B3LYP-D4/C-PCM gives the third transition state in the aqueous cleavage of the Ge-Ge bond of Ge(OGeH3)2(GeH3)-GeH3 (a cluster model of germanium under its native oxide) by water (3 further explicit waters, in pure water, associative path; at this point: H transfer) a Ge–Ge(leaving group) distance of 4.258 Å and a magnitude of the imaginary wavenumber of 825 cm-1.